Relaxed structures from a DFT study of an O vacancy near the interface of amorphous Al2O3 on amorphous SiO2

They can include metastable forms and reference structures, such as a clean host or a free molecule. Learned potentials proposed many of the starting structures, and made any amorphous part.

A periodic cell (Al52O147Si35), relaxed in r2SCAN:
234
Lattice="11 0 0 0 11 0 0 0 24.3453" pbc="T T T"
Al 2.509 2.768 0.142
Al 5.394 0.924 0.162
Si 7.05 7.382 0.215
Al 2.196 8.73 0.175
O 0.98 1.929 0.327
O 3.056 6.062 0.32
Si 8.868 5.162 0.389
O 4.013 8.918 0.406
O 4.113 2.07 0.551
Al 5.978 4.744 0.571
Al 10.548 2.876 0.82
Al 0.317 0.33 0.914
O 1.737 10.2 1.006
O 7.646 4.33 1.13
Al 9.79 7.739 1.138
O 9.643 1.443 1.239
O 6.035 6.484 1.166
O 8.036 8.288 1.186
O 9.521 6.037 1.626
O 1.836 7.897 1.708
O 5.311 0.111 1.755
O 2.614 3.569 1.771
Al 2.412 6.271 1.921
O 5.426 4.091 2.097
Al 4.367 9.632 2.11
Al 4.173 2.898 2.188
O 10.899 3.56 2.403
O 10.408 8.557 2.489
Al 8.592 1.262 2.612
Al 1.082 9.306 2.596
O 5.751 8.501 2.728
O 0.295 10.951 2.714
Al 7.46 9.108 2.757
O 7.602 10.829 2.796
Al 5.427 6.721 2.878
O 7.143 2.279 3.046
Al 7.15 4.114 2.992
Al 10.333 5.179 2.983
O 1.219 5.503 2.973
Al 1.53 3.663 3.192
O 3.705 6.462 3.192
Al 5.995 0.885 3.274
O 4.463 1.971 3.65
O 8.761 4.436 3.696
O 1.667 2.007 3.934
O 6.384 5.648 3.925
Al 0.265 0.982 4.095
O 9.53 1.431 4.086
O 8.329 8.358 4.051
O 10.171 6.322 4.299
Al 10.201 8.056 4.268
O 0.985 8.676 4.346
O 2.804 4.072 4.416
Al 3.877 10.352 4.553
O 5.626 10.841 4.682
Al 3.023 5.768 4.757
Al 3.18 2.351 5.003
Al 9.118 5.246 5.334
Al 9.358 2.376 5.548
O 10.892 3.205 5.496
O 3.558 8.865 5.524
O 3.017 0.545 5.585
O 0.242 10.95 5.565
O 4.393 5.731 5.818
Al 6.205 5.983 5.765
Al 7.889 8.251 5.783
Al 1.857 8.404 5.829
O 8.001 6.435 6.04
O 1.976 6.656 6.047
O 8.374 3.717 6.097
O 6.082 7.785 6.07
O 9.867 8.383 6.13
O 8 10.053 6.115
Al 6.54 0.066 6.232
Al 9.717 10.421 6.495
Al 1.643 0.169 6.621
O 6.591 1.721 6.569
O 3.54 2.979 6.697
O 10.323 5.489 6.686
Al 4.712 8.601 6.823
O 9.438 1.224 6.857
O 6.093 4.648 7.038
Al 10.996 3.937 7.052
Al 7.099 3.221 7.177
Al 4.329 4.581 7.275
O 1.713 9.503 7.308
O 5.622 10.03 7.252
Al 9.821 6.907 7.603
O 1.296 1.468 7.738
O 1.571 4.276 7.675
Al 1.846 6.004 7.762
O 10.171 10.451 8.228
Al 2.524 2.834 8.268
O 3.525 5.905 8.328
Al 10.527 1.31 8.376
O 10.156 3.126 8.406
O 0.466 6.966 8.445
O 8.766 8.122 8.497
O 4.007 8.761 8.479
O 8.742 5.697 8.749
O 7.357 3.319 8.973
O 4.246 3.644 8.985
Al 2.432 9.374 8.988
Al 5.717 9.602 8.985
Al 8.949 9.703 9.245
O 7.334 10.388 9.317
Al 8.992 4.051 9.365
Al 7.756 6.999 9.409
O 6.229 7.918 9.619
O 5.062 0.11 9.711
Al 5.823 3.658 9.859
O 1.925 2.734 9.953
O 2.43 10.85 9.953
Al 3.698 5.348 10.131
O 10.837 1.028 10.205
O 1.756 5.451 10.213
Al 0.685 6.871 10.229
O 1.9 8.207 10.29
O 5.615 5.299 10.405
Al 6.673 0.637 10.515
Al 1.591 1.235 10.821
O 8.295 1.23 10.923
O 9.792 4.154 10.911
O 9.508 9.863 10.865
O 5.914 2.402 11.115
O 7.789 6.745 11.142
O 4.006 6.88 11.116
Al 4.027 10.819 11.101
Si 9.646 0.412 11.228
Al 5.862 6.971 11.227
O 10.324 7.248 11.179
Al 1.518 3.954 11.3
Si 2.925 7.982 11.618
O 3.332 4.147 11.694
O 3.677 9.325 11.886
O 5.817 10.902 11.94
O 3.095 0.984 12.052
O 0.945 2.351 12.211
O 7.599 3.974 12.242
Si 9.063 7.073 12.155
Si 9.181 4.284 12.408
Si 6.442 2.954 12.611
O 0.909 4.928 12.647
O 10.171 0.619 12.742
O 1.991 7.363 12.762
O 6.02 7.754 12.8
O 9.268 5.75 13.059
O 8.585 8.236 13.169
Si 10.788 2.002 13.336
O 5.321 3.858 13.347
Si 3.715 4.022 13.289
O 9.733 3.191 13.429
Si 6.095 0.232 13.502
O 6.864 1.676 13.514
Si 1.657 5.977 13.582
Si 3.238 1.099 13.691
Si 7.084 8.399 13.819
O 3.115 2.683 14.006
O 3.096 5.314 14.051
O 6.896 10.007 14.132
O 4.65 0.49 14.179
O 2.117 0.191 14.406
O 0.72 6.417 14.8
O 0.168 1.739 14.877
O 7.015 7.723 15.289
Si 1.079 0.611 15.582
O 0.246 10.37 16.149
Si 0.019 6.509 16.232
O 9.832 5.425 16.456
O 10.375 7.979 16.459
O 1.911 1.263 16.78
Si 6.87 7.825 16.892
O 1.163 6.239 17.332
O 5.428 7.228 17.33
Si 10.696 9.338 17.268
O 7.076 9.405 17.35
O 8.175 1.173 17.59
O 7.849 6.736 17.581
O 1.709 3.678 17.673
Si 8.872 5.509 17.768
O 8.211 4.008 17.937
O 3.186 8.201 17.935
Si 1.89 2.147 18.111
O 9.443 9.96 18.054
Si 7.966 10.585 18.093
Si 1.872 5.163 18.285
O 3.438 5.593 18.326
Si 4.223 7.025 18.354
O 0.723 8.998 18.451
Si 8.015 2.515 18.564
O 3.301 1.949 18.881
O 9.773 6.015 19.027
Si 2.214 8.919 18.997
O 0.754 1.576 19.146
O 6.507 2.293 19.154
O 2.728 10.41 19.221
O 7.304 10.807 19.573
O 1.114 5.122 19.728
O 9.04 2.419 19.846
Si 3.345 0.706 19.923
O 4.679 7.21 19.918
Si 6.332 0.998 20.134
O 4.857 0.392 20.259
Si 10.688 5.657 20.316
O 2.287 8.045 20.365
Si 0.788 1.327 20.769
O 9.698 4.66 21.127
Si 3.604 7.462 21.12
O 2.352 1.07 21.176
Si 9.633 3.073 21.221
O 10.837 0.141 21.288
O 0.081 6.74 21.417
O 0.179 2.643 21.464
O 6.612 1.526 21.613
O 3.345 6.142 21.997
O 9.951 8.895 22.018
O 4.185 8.629 22.081
O 8.762 2.613 22.502
Si 9.964 10.436 22.473
O 8.451 0.006 22.575
Si 0.043 7.836 22.584
Si 7.7 1.422 22.78
O 1.515 8.382 22.989
O 2.578 3.906 23.226
Si 3.491 5.225 23.328
O 5.123 10.748 23.296
Si 4.924 9.19 23.362
O 5.059 4.784 23.507
O 6.297 8.336 23.557
O 7.959 6.225 23.852
O 10.571 10.492 23.947
O 10.454 7.309 23.995
O 6.941 1.639 24.189
O 9.979 4.191 24.192

A periodic cell (Al52O147Si35), relaxed in r2SCAN:
234
Lattice="11 0 0 0 11 0 0 0 24.3453" pbc="T T T"
Al 5.351 0.998 0.132
Al 2.503 2.931 0.144
Al 2.435 8.469 0.098
O 2.89 6.368 0.22
Si 7.086 7.385 0.233
O 1.064 1.96 0.396
Si 8.874 5.114 0.397
O 4.223 8.74 0.428
O 4.069 2.168 0.501
Al 5.979 4.78 0.579
O 2.433 10.307 0.735
Al 0.932 0.229 0.795
Al 10.517 2.793 0.849
O 7.632 4.312 1.126
O 9.455 1.512 1.186
O 6.045 6.509 1.174
Al 9.771 7.712 1.196
O 8.042 8.286 1.234
O 9.507 6.003 1.638
O 5.181 0.217 1.734
O 1.888 8.015 1.748
O 2.645 3.728 1.77
Al 3.878 9.986 1.839
Al 2.384 6.302 1.941
O 5.431 4.094 2.085
Al 4.165 2.935 2.178
O 10.905 3.532 2.402
O 0.618 10.824 2.54
Al 8.514 1.248 2.572
O 10.403 8.479 2.583
Al 1.044 9.113 2.822
Al 7.388 9.08 2.831
O 7.514 10.815 2.785
O 1.161 5.538 2.931
Al 5.424 6.75 2.915
O 5.777 8.445 2.94
Al 7.121 4.091 2.999
Al 10.298 5.13 2.985
O 7.098 2.259 3.104
Al 1.508 3.682 3.187
O 3.68 6.413 3.191
Al 5.937 0.863 3.266
O 4.426 2.004 3.639
O 8.746 4.367 3.69
O 1.663 1.982 3.842
Al 0.324 0.871 3.945
O 6.363 5.598 3.932
O 9.601 1.337 3.975
O 8.338 8.354 4.099
O 10.145 6.243 4.326
O 2.726 4.06 4.448
Al 10.129 7.961 4.354
O 0.932 8.535 4.478
Al 3.849 10.271 4.489
O 5.562 10.831 4.676
Al 3.023 5.739 4.785
Al 3.154 2.317 4.977
Al 9.102 5.174 5.348
Al 9.404 2.342 5.424
O 10.89 3.252 5.419
O 2.984 0.498 5.524
O 3.537 8.81 5.517
O 0.244 10.877 5.459
O 4.397 5.675 5.821
Al 6.203 5.928 5.765
Al 7.851 8.209 5.819
Al 1.864 8.329 5.924
O 7.987 6.38 6.031
O 8.377 3.629 6.064
O 1.988 6.591 6.108
O 6.072 7.724 6.133
O 7.967 10.027 6.116
Al 6.493 0.029 6.215
O 9.825 8.327 6.178
Al 9.691 10.403 6.447
Al 1.618 0.131 6.562
O 6.558 1.664 6.611
O 3.528 2.926 6.677
O 10.292 5.448 6.713
O 9.486 1.205 6.752
Al 4.694 8.56 6.824
Al 10.989 3.9 7.018
O 6.1 4.585 7.031
Al 7.113 3.159 7.163
O 5.592 9.992 7.248
Al 4.335 4.519 7.268
O 1.688 9.492 7.32
Al 9.802 6.876 7.612
O 1.28 1.423 7.693
O 1.558 4.218 7.669
Al 1.841 5.935 7.829
Al 2.519 2.78 8.243
O 10.126 10.443 8.187
Al 10.516 1.28 8.332
O 3.539 5.847 8.333
O 10.141 3.083 8.372
O 0.453 6.944 8.444
O 8.738 8.091 8.502
O 3.976 8.726 8.474
O 8.719 5.669 8.753
O 7.367 3.279 8.962
O 4.252 3.583 8.966
Al 2.417 9.364 8.992
Al 5.694 9.575 8.98
Al 8.923 9.681 9.22
Al 8.993 4.019 9.344
O 7.31 10.361 9.31
Al 7.726 6.968 9.403
O 6.203 7.892 9.618
O 5.04 0.081 9.707
Al 5.829 3.629 9.828
O 1.917 2.703 9.931
O 2.416 10.834 9.96
Al 3.705 5.312 10.125
O 10.826 1.005 10.174
O 1.741 5.432 10.166
Al 0.671 6.859 10.224
O 1.889 8.19 10.287
O 5.609 5.269 10.389
Al 6.656 0.616 10.499
Al 1.573 1.215 10.812
O 9.506 9.84 10.833
O 8.282 1.201 10.91
O 9.808 4.131 10.886
O 5.902 2.381 11.095
O 7.77 6.723 11.136
O 3.992 6.846 11.118
Al 4.015 10.803 11.107
Si 9.639 0.388 11.199
Al 5.848 6.95 11.221
O 10.31 7.23 11.169
Al 1.496 3.936 11.266
Si 2.918 7.961 11.609
O 3.311 4.131 11.668
O 3.676 9.299 11.876
O 5.803 10.896 11.934
O 3.075 0.955 12.068
Si 9.049 7.053 12.139
O 0.932 2.341 12.189
O 7.596 3.959 12.191
Si 9.177 4.267 12.376
Si 6.436 2.947 12.58
O 0.897 4.924 12.61
O 10.172 0.596 12.713
O 1.972 7.356 12.752
O 6.011 7.753 12.783
O 9.255 5.728 13.04
O 8.583 8.228 13.142
Si 10.773 1.985 13.309
O 5.315 3.864 13.308
Si 3.707 4.02 13.262
O 9.712 3.169 13.4
Si 6.097 0.233 13.491
O 6.861 1.68 13.496
Si 1.636 5.966 13.56
Si 3.244 1.098 13.701
Si 7.084 8.4 13.791
O 3.12 2.685 13.994
O 3.079 5.307 14.024
O 6.904 10.007 14.111
O 4.659 0.492 14.18
O 2.143 0.215 14.472
O 0.689 6.4 14.774
O 0.151 1.739 14.85
O 7.029 7.715 15.256
Si 1.067 0.651 15.604
O 0.256 10.388 16.15
Si 0.003 6.537 16.21
O 10.354 8.008 16.429
O 9.829 5.445 16.466
O 1.818 1.348 16.829
Si 6.881 7.86 16.852
O 1.166 6.325 17.301
O 5.419 7.321 17.288
O 7.11 9.444 17.273
Si 10.697 9.353 17.255
O 8.177 1.213 17.607
O 7.825 6.756 17.567
O 1.744 3.788 17.68
Si 8.863 5.545 17.773
O 8.205 4.043 17.974
O 3.229 8.377 17.959
O 9.456 9.992 18.046
Si 1.882 2.259 18.138
Si 7.976 10.608 18.059
Si 1.885 5.279 18.276
O 3.439 5.737 18.317
Si 4.236 7.161 18.339
O 0.722 9.001 18.437
Si 8.027 2.543 18.599
O 3.317 2.025 18.854
O 9.767 6.092 19.012
Si 2.202 9.027 19.017
O 0.762 1.777 19.233
O 6.541 2.297 19.238
O 2.598 10.547 19.296
O 7.288 10.767 19.529
O 1.134 5.258 19.723
Si 3.339 0.817 19.935
O 9.073 2.455 19.86
O 4.721 7.322 19.896
Si 6.349 0.95 20.144
O 4.841 0.414 20.223
Si 10.696 5.766 20.3
O 2.318 8.14 20.37
Si 0.818 1.429 20.834
O 9.757 4.727 21.1
Si 3.643 7.551 21.097
O 2.409 1.282 21.208
Si 9.582 3.158 21.244
O 0.024 0.11 21.303
O 0.021 6.869 21.404
O 0.062 2.609 21.634
O 6.668 1.302 21.654
O 3.349 6.206 21.929
O 4.237 8.648 22.121
O 9.941 9.001 22.175
O 8.528 2.887 22.435
Si 0.036 7.892 22.641
Si 10.158 10.543 22.57
O 8.746 0.291 22.77
Si 7.726 1.535 22.831
O 1.535 8.389 22.991
O 2.451 4.101 23.265
Si 3.41 5.385 23.314
Si 5.044 9.165 23.39
O 5.16 10.731 23.352
O 6.44 8.332 23.486
O 4.935 4.899 23.6
O 7.987 6.209 23.872
O 10.907 10.532 23.987
O 10.494 7.338 24.061
O 6.87 1.759 24.179
O 10.003 4.151 24.217

A periodic cell (Al52O147Si35, charge +1, net moment 1 μB), relaxed in r2SCAN:
234
Lattice="11 0 0 0 11 0 0 0 24.3453" pbc="T T T"
Al 2.474 8.279 0.132
Al 5.334 0.992 0.179
Al 2.531 2.966 0.179
O 2.87 6.306 0.222
Si 7.103 7.359 0.161
O 4.281 8.549 0.284
Si 8.904 5.072 0.389
O 1.158 1.931 0.503
O 4.068 2.177 0.605
Al 5.997 4.75 0.57
Al 1.179 0.176 0.863
Al 10.559 2.744 0.866
O 2.625 10.15 0.943
O 7.643 4.294 1.123
O 6.064 6.502 1.134
O 9.446 1.516 1.194
Al 9.747 7.676 1.18
O 8.014 8.272 1.204
O 9.512 5.97 1.641
Al 4.235 9.696 1.742
O 5.203 0.172 1.783
O 2.645 3.861 1.789
O 1.88 7.887 1.786
Al 2.37 6.133 1.953
O 5.439 4.128 2.109
Al 4.145 3.005 2.251
O 10.918 3.538 2.403
Al 8.523 1.26 2.58
O 10.329 8.494 2.566
O 0.725 10.77 2.575
O 5.593 8.563 2.699
Al 5.392 6.749 2.844
Al 0.995 9.021 2.78
Al 7.34 9.107 2.762
O 7.517 10.828 2.79
Al 7.132 4.109 2.993
Al 10.283 5.117 3.017
O 7.103 2.274 3.116
O 1.153 5.523 3.075
O 3.679 6.397 3.177
Al 5.948 0.893 3.284
Al 1.475 3.673 3.26
O 4.431 2 3.663
O 8.741 4.346 3.709
Al 0.349 0.834 3.945
O 1.678 1.971 3.862
O 6.377 5.687 3.895
O 9.635 1.336 3.963
O 8.206 8.351 4.066
O 10.062 6.278 4.306
Al 10.058 7.988 4.335
O 2.777 4.05 4.438
O 0.905 8.519 4.453
Al 3.923 10.333 4.713
O 5.603 10.841 4.693
Al 2.981 5.752 4.79
Al 3.166 2.341 5.011
Al 9.424 2.387 5.387
O 10.902 3.328 5.374
Al 9.071 5.206 5.365
O 3.506 8.817 5.531
O 0.261 10.87 5.463
O 2.984 0.533 5.588
Al 6.178 5.961 5.742
O 4.375 5.711 5.807
Al 7.819 8.238 5.822
Al 1.803 8.335 5.928
O 7.955 6.411 6.042
O 8.383 3.646 6.069
O 1.967 6.605 6.127
O 6.033 7.757 6.093
O 9.786 8.382 6.127
O 7.952 10.052 6.127
Al 6.505 0.051 6.276
Al 9.683 10.429 6.434
Al 1.59 0.144 6.605
O 6.531 1.692 6.627
O 9.502 1.24 6.711
O 3.529 2.949 6.689
O 10.276 5.487 6.702
Al 4.655 8.517 6.866
Al 10.986 3.94 7.001
O 6.087 4.606 6.99
Al 7.106 3.189 7.162
O 5.529 9.997 7.225
Al 4.328 4.554 7.269
O 1.667 9.499 7.329
Al 9.78 6.883 7.64
O 1.262 1.464 7.689
O 1.557 4.245 7.651
Al 1.834 5.957 7.884
O 10.107 10.481 8.171
Al 10.499 1.321 8.327
Al 2.514 2.813 8.253
O 10.126 3.123 8.349
O 3.552 5.891 8.324
O 0.429 6.981 8.449
O 8.71 8.127 8.472
O 3.944 8.74 8.496
O 8.708 5.706 8.753
O 7.353 3.324 8.954
O 4.243 3.623 8.963
Al 2.388 9.382 9.017
Al 5.663 9.61 8.978
Al 8.896 9.72 9.2
Al 8.983 4.05 9.342
O 7.282 10.409 9.261
Al 7.707 7.006 9.399
O 6.183 7.93 9.601
O 5.015 0.118 9.695
Al 5.819 3.665 9.833
O 1.902 2.733 9.926
O 2.392 10.866 9.951
Al 3.704 5.348 10.127
O 1.733 5.464 10.109
O 10.81 1.041 10.16
Al 0.65 6.886 10.236
O 1.865 8.213 10.305
O 5.599 5.309 10.38
Al 6.636 0.656 10.485
Al 1.555 1.247 10.815
O 9.474 9.879 10.811
O 8.265 1.24 10.873
O 9.8 4.164 10.878
O 5.885 2.41 11.086
O 7.746 6.76 11.127
O 3.974 6.877 11.122
Al 4.002 10.84 11.105
Si 9.618 0.426 11.183
Al 5.831 6.987 11.223
O 10.279 7.268 11.152
Al 1.481 3.97 11.251
Si 2.903 7.993 11.626
O 3.293 4.172 11.655
O 3.667 9.333 11.863
O 5.794 10.925 11.919
O 3.051 0.986 12.059
Si 9.026 7.091 12.133
O 0.913 2.383 12.182
O 7.584 3.982 12.171
Si 9.162 4.301 12.369
Si 6.422 2.976 12.574
O 0.878 4.996 12.558
O 10.149 0.636 12.694
O 1.962 7.403 12.777
O 5.993 7.79 12.778
O 9.231 5.764 13.028
O 8.567 8.273 13.123
Si 10.756 2.018 13.304
O 5.299 3.897 13.291
Si 3.69 4.051 13.253
O 9.704 3.211 13.397
Si 6.084 0.26 13.481
O 6.85 1.706 13.482
Si 1.611 5.999 13.558
Si 3.225 1.128 13.695
Si 7.073 8.429 13.786
O 3.103 2.715 13.98
O 3.049 5.33 14.016
O 6.882 10.032 14.11
O 4.644 0.524 14.161
O 2.129 0.243 14.466
O 0.137 1.761 14.841
O 0.647 6.393 14.771
O 7.046 7.716 15.236
Si 1.041 0.659 15.595
O 0.222 10.388 16.107
Si 10.962 6.533 16.211
O 10.331 8.009 16.436
O 9.784 5.447 16.476
O 1.776 1.329 16.845
Si 6.864 7.856 16.828
O 5.389 7.312 17.215
O 7.088 9.441 17.239
Si 10.679 9.368 17.236
O 1.122 6.312 17.302
O 8.131 1.224 17.63
O 7.792 6.761 17.581
O 1.694 3.766 17.707
Si 8.824 5.542 17.788
O 3.207 8.367 17.927
O 8.161 4.044 18
O 9.434 10.009 18.021
Si 7.946 10.602 18.037
Si 1.859 2.238 18.155
Si 1.853 5.268 18.269
O 3.411 5.715 18.257
Si 4.211 7.136 18.27
O 0.72 9.053 18.419
Si 8.016 2.545 18.636
O 3.305 2.007 18.856
O 9.732 6.071 19.035
Si 2.2 9.027 18.998
O 0.756 1.748 19.266
O 2.644 10.522 19.337
O 6.572 2.289 19.363
O 7.241 10.713 19.5
O 1.129 5.282 19.734
O 4.715 7.265 19.826
O 9.108 2.473 19.861
Si 3.345 0.821 19.961
Si 6.376 0.898 20.196
O 4.841 0.465 20.32
Si 10.685 5.775 20.311
O 2.311 8.105 20.338
Si 0.822 1.418 20.865
Si 3.661 7.54 21.028
O 2.415 1.296 21.232
O 9.789 4.729 21.152
Si 9.579 3.159 21.263
O 0.069 0.08 21.354
O 10.992 6.91 21.397
O 6.798 1.068 21.715
O 0.041 2.575 21.681
O 3.395 6.237 21.945
O 4.308 8.69 21.965
O 9.969 9.027 22.327
O 8.478 2.896 22.424
Si 0.067 7.879 22.671
Si 10.273 10.564 22.681
Si 7.779 1.507 22.893
O 8.905 0.359 22.979
O 1.583 8.344 23.018
O 2.478 4.072 23.244
Si 3.429 5.362 23.289
Si 5.077 9.119 23.277
O 6.491 8.307 23.392
O 5.123 10.682 23.448
O 4.946 4.87 23.602
O 8.03 6.178 23.857
O 0.134 10.54 24.04
O 10.552 7.282 24.093
O 6.848 1.751 24.198
O 10.034 4.101 24.227

A periodic cell (Al52O147Si35, charge +1, net moment 1 μB), relaxed in r2SCAN:
234
Lattice="11 0 0 0 11 0 0 0 24.3453" pbc="T T T"
Al 2.434 7.832 0.045
O 2.979 6.125 0.141
Al 5.279 0.991 0.207
Al 2.529 2.979 0.2
Si 7.032 7.355 0.169
O 4.038 8.656 0.296
Si 8.874 5.08 0.379
O 1.156 1.966 0.608
Al 5.979 4.708 0.578
O 4.025 2.168 0.709
Al 10.572 2.802 0.949
Al 1.109 0.225 1.027
O 7.63 4.293 1.143
O 5.985 6.477 1.109
Al 9.736 7.66 1.132
O 9.433 1.596 1.238
O 7.987 8.242 1.194
O 9.493 5.967 1.636
O 2.427 10.08 1.632
O 2.652 4.029 1.686
O 1.74 7.593 1.658
O 5.17 0.109 1.775
Al 4.174 9.646 1.875
Al 2.355 5.864 1.965
O 5.417 4.12 2.135
Al 4.032 3.097 2.343
O 10.931 3.609 2.482
O 10.383 8.468 2.478
Al 8.51 1.267 2.601
Al 1.102 9.033 2.59
O 0.363 10.778 2.576
O 5.582 8.529 2.68
Al 7.328 9.116 2.728
O 7.499 10.838 2.745
Al 5.36 6.716 2.824
Al 7.118 4.107 3.002
Al 10.256 5.179 3.035
O 7.087 2.277 3.133
O 3.664 6.354 3.134
Al 5.92 0.892 3.251
O 1.217 5.476 3.37
O 4.403 1.969 3.654
Al 1.164 3.607 3.798
O 8.728 4.354 3.754
O 6.384 5.703 3.883
Al 0.266 0.742 3.99
O 9.597 1.377 4.01
O 1.602 1.876 4.004
O 8.239 8.432 4.041
O 9.995 6.364 4.273
Al 10.115 8.077 4.262
O 0.977 8.575 4.332
O 2.82 3.943 4.424
Al 2.882 5.721 4.709
Al 3.963 10.316 4.724
O 5.636 10.863 4.695
Al 3.214 2.265 5.044
O 10.955 3.452 5.292
Al 9.417 2.465 5.372
Al 9.036 5.303 5.362
O 3.516 8.817 5.545
O 0.259 10.826 5.51
O 3.036 0.499 5.641
O 4.319 5.694 5.738
Al 6.128 6.005 5.708
Al 7.825 8.28 5.783
Al 1.799 8.361 5.86
O 7.918 6.469 6.042
O 6.01 7.8 6.05
O 8.465 3.726 6.142
O 1.936 6.63 6.091
O 9.827 8.414 6.1
O 7.974 10.085 6.142
Al 6.525 0.088 6.269
Al 9.695 10.464 6.45
Al 1.61 0.139 6.622
O 6.607 1.736 6.596
O 9.579 1.316 6.688
O 3.552 2.934 6.703
O 10.292 5.563 6.657
O 6.076 4.637 6.941
Al 4.658 8.55 6.878
Al 10.976 4.02 6.995
Al 7.123 3.247 7.156
Al 4.315 4.576 7.225
O 5.546 10.033 7.221
O 1.674 9.489 7.325
O 1.572 4.279 7.604
Al 9.822 6.964 7.611
O 1.279 1.489 7.675
Al 1.853 6.004 7.83
Al 2.521 2.837 8.245
O 10.101 10.546 8.181
Al 10.525 1.373 8.325
O 10.158 3.183 8.344
O 3.564 5.932 8.286
O 0.455 7.002 8.44
O 8.75 8.178 8.47
O 3.966 8.783 8.513
O 8.741 5.751 8.721
O 7.359 3.379 8.944
O 4.242 3.674 8.956
Al 2.392 9.396 9.012
Al 5.674 9.648 8.974
Al 8.907 9.765 9.211
Al 8.993 4.103 9.332
O 7.29 10.443 9.269
Al 7.741 7.046 9.374
O 6.209 7.957 9.568
O 5.025 0.16 9.688
Al 5.822 3.695 9.829
O 1.912 2.758 9.917
O 2.394 10.888 9.94
Al 3.713 5.373 10.098
O 1.756 5.476 10.099
O 10.819 1.089 10.159
Al 0.669 6.895 10.225
O 1.872 8.232 10.304
O 5.609 5.338 10.366
Al 6.644 0.69 10.488
Al 1.567 1.273 10.811
O 9.492 9.921 10.818
O 8.274 1.278 10.871
O 9.794 4.195 10.874
O 5.899 2.442 11.083
O 7.765 6.78 11.1
O 3.984 6.903 11.094
O 10.296 7.292 11.136
Al 4.008 10.864 11.092
Si 9.629 0.471 11.183
Al 1.507 3.995 11.249
Al 5.844 7.01 11.185
Si 2.918 8.014 11.618
O 3.312 4.19 11.653
O 3.677 9.357 11.851
O 5.801 10.948 11.913
O 3.058 1.006 12.051
Si 9.04 7.116 12.112
O 0.932 2.413 12.181
O 7.594 4.006 12.192
Si 9.172 4.33 12.371
O 0.893 5.029 12.545
Si 6.433 2.996 12.579
O 10.159 0.678 12.695
O 5.998 7.822 12.732
O 1.991 7.425 12.781
O 9.244 5.798 13.019
O 8.571 8.301 13.096
Si 10.776 2.053 13.309
O 5.308 3.909 13.3
Si 3.7 4.064 13.252
O 9.732 3.251 13.402
Si 6.088 0.273 13.477
O 6.857 1.718 13.48
Si 1.628 6.021 13.555
Si 3.228 1.141 13.69
Si 7.073 8.442 13.753
O 3.109 2.728 13.978
O 3.059 5.342 14.017
O 6.88 10.04 14.103
O 4.647 0.536 14.157
O 2.129 0.251 14.453
O 0.155 1.782 14.846
O 0.665 6.408 14.771
O 7.03 7.686 15.18
Si 1.046 0.661 15.591
O 0.213 10.392 16.096
Si 10.965 6.516 16.208
O 9.782 5.422 16.432
O 10.349 7.995 16.455
O 1.796 1.309 16.846
Si 6.853 7.815 16.773
O 5.371 7.295 17.173
O 7.103 9.396 17.172
Si 10.687 9.37 17.235
O 1.113 6.272 17.306
O 7.764 6.7 17.514
O 8.106 1.185 17.627
O 1.755 3.741 17.738
Si 8.794 5.481 17.728
O 8.127 3.985 17.945
O 3.209 8.376 17.912
O 9.426 9.988 18.013
Si 7.926 10.556 18.001
Si 1.903 2.205 18.165
Si 1.854 5.252 18.291
O 3.403 5.73 18.294
Si 4.214 7.146 18.255
O 0.741 9.099 18.419
Si 8.02 2.504 18.635
O 3.347 1.94 18.858
O 9.684 5.989 18.99
Si 2.214 9.01 19.012
O 0.791 1.725 19.267
O 6.625 2.232 19.45
O 2.71 10.466 19.44
O 7.167 10.623 19.433
O 1.092 5.262 19.738
O 9.154 2.481 19.823
O 4.749 7.301 19.801
Si 3.379 0.805 20.017
Si 6.422 0.816 20.239
Si 10.629 5.75 20.275
O 2.306 8.015 20.305
O 4.867 0.503 20.453
Si 0.842 1.425 20.871
Si 3.673 7.49 21
O 9.771 4.719 21.173
O 2.429 1.321 21.253
Si 9.57 3.143 21.254
O 10.855 6.975 21.279
O 0.104 0.076 21.354
O 6.995 0.812 21.721
O 0.035 2.572 21.676
O 3.471 6.139 21.873
O 4.232 8.641 21.99
O 8.441 2.859 22.387
O 9.978 9.078 22.402
Si 10.987 7.83 22.626
Si 10.387 10.595 22.734
Si 7.835 1.446 22.924
O 1.534 8.166 22.987
O 9.071 0.43 23.141
O 2.562 3.93 23.134
Si 3.527 5.207 23.182
Si 4.923 9.165 23.311
O 4.941 10.735 23.431
O 5.041 4.738 23.52
O 6.344 8.363 23.499
O 7.949 6.166 23.858
O 10.426 7.176 24.001
O 0.377 10.54 24.007
O 6.82 1.685 24.171
O 10.02 4.106 24.249
